With r²SCAN, we obtain for Si: the Si(001) surface with 1 As, 2 P and 2 H added, structure 01b88a an energy from the start of -0.28 eV.